Simulation summary

amorphous In-Ga-Zn oxide (In:Ga:Zn = 2:1:2), Zn atom (bonded to 5 O; to 4 O without the defect; 2.62 Å from the defect) at interstitial H (charge -1; as a hydroxyl; nearest metals Ga at 2.4 Å, Zn at 2.4 Å, Zn at 2.6 Å, Zn at 2.7 Å and Zn at 2.9 Å) by LAK on r²SCAN geometries (remark: such values missed their lab check; a learned potential made the glass; metals trap two of the electrons, and in HSE06 such forms are almost never as stable as charge +1; includes a lasting rearrangement of the glass) -> quadrupole coupling C_Q of ⁶⁷Zn 22.4 MHz
amorphous In-Zn-O with In:Zn = 1:1, Zn atom (bonded to 4 O; 3.70 Å from the defect) at interstitial H (charge -1; as a hydroxyl; nearest metals Zn at 2.2 Å, Zn at 2.4 Å, In at 2.6 Å, In at 2.6 Å and In at 2.7 Å) by r2SCAN (remark: such values missed their lab check; a learned potential made the glass; metals trap two of the electrons, and in HSE06 such forms are almost never as stable as charge +1; includes a lasting rearrangement of the glass) -> quadrupole coupling C_Q of ⁶⁷Zn 11.7 MHz, field-gradient asymmetry η 0.66
low-density amorphous structure of InGaZnO4 at 5.24 grams per cubic centimetre, Zn atom (neighbours O at 1.89, 1.93, 2.16 and 2.24 Å; nearest metal Ga at 2.70 Å; 2.95 Å from the defect) at an O vacancy (charge +2; the missing O was bonded to 1 In, 1 Ga and 1 Zn; nearest metals In at 2.5 Å, Zn at 2.7 Å, Ga at 2.8 Å, Zn at 3.0 Å and In at 3.1 Å) by HSE06 on r²SCAN geometries (remark: such values missed their lab check; a learned potential made the glass) -> quadrupole coupling C_Q of ⁶⁷Zn -36.5 MHz, field-gradient asymmetry η 0.73
amorphous Ga-Zn-O with Ga:Zn = 1:5, Zn atom (bonded to 4 O at 1.94 to 2.19 Å), quenched, defect-free, sample ID 1 by HSE06 on r²SCAN geometries (remark: such values missed their lab check; a learned potential made the glass) -> quadrupole coupling C_Q of ⁶⁷Zn 23.7 MHz
In-Ga-Zn oxide (amorphous, 3:1:2 metal atomic ratio), Zn atom (bonded to 4 O; 2.36 Å from the defect) at interstitial H (charge -1; as a hydroxyl; nearest metals Zn at 2.4 Å, Zn at 2.4 Å, In at 2.6 Å, In at 2.7 Å and In at 2.9 Å) by r2SCAN (remark: such values missed their lab check; a learned potential made the glass; the structure isn't a minimum in HSE06; it may ionize in a larger cell; metals trap two of the electrons, and in HSE06 such forms are almost never as stable as charge +1; includes a lasting rearrangement of the glass) -> quadrupole coupling C_Q of ⁶⁷Zn -15.8 MHz, field-gradient asymmetry η 0.08
In-Ga-Zn oxide (amorphous, 1:1:4 metal atomic ratio), Zn atom (bonded to 5 O; to 4 O without the defect; 3.02 Å from the defect) at an O vacancy (charge 0; the missing O was bonded to 4 Zn; nearest metals Zn at 1.7 Å, Zn at 1.9 Å, Zn at 1.9 Å, Zn at 3.0 Å and In at 3.4 Å) by LAK on r²SCAN geometries (remark: such values missed their lab check; a learned potential made the glass) -> quadrupole coupling C_Q of ⁶⁷Zn 39.4 MHz
In-Ga-Zn oxide (amorphous, 2:1:1 metal atomic ratio), Zn atom (bonded to 5 O; 3.49 Å from the defect) at interstitial H (charge -1; as H on metal; nearest metals In at 1.8 Å, Ga at 2.6 Å, Zn at 2.7 Å, Zn at 2.7 Å and In at 2.7 Å) by LAK on r²SCAN geometries (remark: such values missed their lab check; a learned potential made the glass; usually not the lowest form at this charge; includes a lasting rearrangement of the glass) -> quadrupole coupling C_Q of ⁶⁷Zn 22.2 MHz
amorphous In-Ga-Zn oxide (In:Ga:Zn = 1:1:2), Zn atom (bonded to 4 O at 1.93 to 2.03 Å), defect-free, quenched sample 3 by LAK on r²SCAN geometries (remark: such values missed their lab check; a learned potential made the glass; the sign means little, as η is near 1) -> quadrupole coupling C_Q of ⁶⁷Zn -15.3 MHz
In-Ga-Zn oxide (amorphous, 4:2:3 metal atomic ratio), Zn atom (bonded to 4 O at 1.86 to 2.02 Å), quenched, defect-free, sample ID 2 by r²SCAN with semicore states (remark: such values missed their lab check; a learned potential made the glass) -> quadrupole coupling C_Q of ⁶⁷Zn -27.7 MHz
amorphous In-Zn oxide (In:Zn = 1:3), Zn atom (bonded to 5 O; to 4 O without the defect; 2.43 Å from the defect) at interstitial H (charge -1; as a hydroxyl; nearest metals Zn at 2.2 Å, Zn at 2.3 Å, Zn at 2.4 Å, Zn at 2.6 Å and In at 2.8 Å) by LAK on r²SCAN geometries (remark: such values missed their lab check; a learned potential made the glass; it may ionize in a larger cell; metals trap two of the electrons, and in HSE06 such forms are almost never as stable as charge +1) -> quadrupole coupling C_Q of ⁶⁷Zn 15.0 MHz
In-Ga-Zn oxide (amorphous, 1:3:2 metal atomic ratio), Zn atom (bonded to 4 O; 3.76 Å from the defect) at an O vacancy (charge +2; the missing O was bonded to 1 Ga and 2 Zn; nearest metals Zn at 2.4 Å, Zn at 2.6 Å, Ga at 2.8 Å, Ga at 3.4 Å and Ga at 3.4 Å) by HSE06 on r²SCAN geometries (remark: such values missed their lab check; a learned potential made the glass) -> quadrupole coupling C_Q of ⁶⁷Zn 21.9 MHz
In-Ga-Zn oxide (amorphous, 1:3:6 metal atomic ratio), Zn atom (bonded to 4 O; 3.58 Å from the defect) at interstitial H (charge -1; as H on metal; nearest metals Zn at 1.6 Å, Ga at 2.4 Å, Zn at 2.8 Å, Zn at 2.9 Å and Zn at 3.0 Å) by r2SCAN (remark: such values missed their lab check; a learned potential made the glass; usually not the lowest form at this charge) -> quadrupole coupling C_Q of ⁶⁷Zn 32.5 MHz, field-gradient asymmetry η 0.15
In-Ga-Zn oxide (amorphous, 5:1:6 metal atomic ratio), Zn atom (bonded to 4 O at 1.94 to 2.03 Å), quenched, defect-free, sample ID 1 by HSE06 on r²SCAN geometries (remark: such values missed their lab check; a learned potential made the glass) -> quadrupole coupling C_Q of ⁶⁷Zn -14.0 MHz
amorphous In-Zn-O with In:Zn = 1:2, Zn atom (bonded to 5 O; to 4 O without the defect; 2.59 Å from the defect) at interstitial H (charge -1; as a hydroxyl; nearest metals Zn at 2.3 Å, Zn at 2.6 Å, Zn at 2.6 Å, Zn at 2.6 Å and Zn at 2.7 Å) by LAK on r²SCAN geometries (remark: such values missed their lab check; a learned potential made the glass; it may ionize in a larger cell; metals trap two of the electrons, and in HSE06 such forms are almost never as stable as charge +1) -> quadrupole coupling C_Q of ⁶⁷Zn -21.2 MHz
amorphous In-Ga-Zn oxide (In:Ga:Zn = 1:2:1), Zn atom (neighbours O at 1.94, 2.01 and 2.04 Å; H at 1.67 Å; nearest metal Ga at 2.85 Å; 1.67 Å from the defect) at interstitial H (charge -1; as H on metal; nearest metals Zn at 1.7 Å, Ga at 1.9 Å, Ga at 2.5 Å, Ga at 2.8 Å and Zn at 3.1 Å) by r2SCAN (remark: such values missed their lab check; a learned potential made the glass; usually not the lowest form at this charge; includes a lasting rearrangement of the glass) -> quadrupole coupling C_Q of ⁶⁷Zn 21.9 MHz, field-gradient asymmetry η 0.51
In-Ga-Zn oxide (amorphous, 1:4:1 metal atomic ratio), Zn atom (bonded to 4 O at 1.94 to 2.08 Å), quenched, defect-free, sample ID 2 by r²SCAN with semicore states (remark: such values missed their lab check; a learned potential made the glass) -> quadrupole coupling C_Q of ⁶⁷Zn 19.4 MHz